DFT results

When an As dangling bond backed by two Ga and one As, near the Al2O3/As-terminated GaAs(001) interface (1.6 Å into the GaAs from interface 2, the lower As-terminated (001) face of GaAs against Al2O3, total charge 0, reaction: As-H → H in one of that atom's back bonds) is calculated with RPBE (remark: one path at one site in one model; the bonds that change differ from those named; the reactants have a lower arrangement; not checked against measurements), the energy of the initial state relative to the neutral passivated site alone is 0.30 eV.